Calculated properties

compound & case & functional & remark & E_frag (3 + 2 atoms, fragments adsorbed) [eV] \\
\hline
Fe_5 on single-layer MoTe2 & most favorable adsorption geometry found, cluster unreacted with the surface & r2SCAN+rVV10 & this method missed its lab check; rests on an intact structure that is metastable against reacting with the surface & 0.89 \\
Fe_5 on O-terminated TiN(111), O filling every site of the next N layer & most favorable adsorption geometry found, cluster unreacted with the surface & r2SCAN+rVV10 & this method missed its lab check; a larger cell may hold a lower, longer shape; rests on an intact structure that is metastable against reacting with the surface; an idealized termination & 1.48 \\